zircon-type ZrSiO4 / r²SCAN / magnetic moment: 0.0 μB/atom
Ca5P8 in C2/m, #12 / evGW0 / calculated band gap: 2.3 eV
Rb2Zn3SiP4 in C222 / DD-r2SCANH with spin-orbit coupling / calculated band gap: 1.7 eV
ordered Mg0.6Cd0.4 in P4/mbm, #127 / r2SCAN, for the best-conducting or the mean polarisation / energy of the lowest plasmon for the best-conducting or the mean polarisation: 9.16 eV
LuPd2Au in P4/mmm, #123 / phonons alone in r2SCAN, at 300 K / mean free path of electrons at 300 K in r2SCAN: 57.7 nm
BaNiO2 in Cmcm / r2SCAN+rVV10 / lowest optical vibration at Γ: 49 cm⁻¹ / highest vibration at Γ, with the longitudinal shift: 613 cm⁻¹ / mean frequency of the polar vibrations: 58 cm⁻¹
Rb10Cu7Hg5Te20 in P-4m2, wavelength: 555, thickness: 200 / r²SCAN / contrast of the reflectance between polarisations at 555 nm: 3 points
Ti4RhC3 in R-3m, #166 / r²SCAN / density: 5.99 g/cm³ / energy above competing phases: 34 meV/atom / cohesive energy: 6.80 eV/atom / states at Fermi level: 0.23 per eV per atom